Calculated properties

crystal & system & functional & remark & result \\
\hline
amorphous In-Ga-O with In:Ga = 2:1 & In atom (bonded to 5 O and 1 H; to 6 O without the defect; 2.06 Å from the defect) at an O vacancy holding one H (charge +1; as H on metal; the missing O was bonded to 2 In and 1 Ga; nearest metals Ga at 1.9 Å, In at 2.1 Å, In at 2.2 Å, In at 3.4 Å and In at 3.6 Å) & LAK on r2SCAN geometries & such values missed their lab check, which had only other elements; a learned potential made the glass & QCC C_Q for In-115 -210 MHz \\
gas-phase abstraction Rh(MeCp)(chd) + F → Rh(cyclo[C(CH2)CHCHCHCH])(chd) + HF & chd: 1,3-cyclohexadiene & ωB97X-D3(BJ) & - & distance between the C and H atoms of the reacting bond in the first reactant 1.10 Å; first-reactant Mayer bond order for the C–H bond that undergoes reaction 0.96; Hirshfeld atomic charge on rhodium in reactant 1 0.33 e; reaction-centre C charge in the first reactant by Hirshfeld partitioning -0.11 e \\
fluorinated β-Ga2O3(010) with 11.6 F/nm² & ligand transfer F* + AlH(CH3)2 → H* + AlF(CH3)2, which hands H to a top Ga atom (originally bonded to 3 F and 2 O), surface area of 1.37 nm² per cell & rev-vdW-DF2//r2SCAN+rVV10 & r2SCAN+rVV10 missed its lab check on barriers; a lower path may exist; a more strongly bound state lies off this path; the surface is metastable, as it has a lower form & effective barrier including desorption, defined as the largest rise from any state to a later state 1.22 eV \\
a perfect crystal of C11b MoSi2 & pulled normal to (112) at 0 K with the lateral lattice held and no shear, in its smallest cell, which allows no slip & RPBE & not checked against measurements & maximum normal stress in a first-principles tensile test 32.6 GPa \\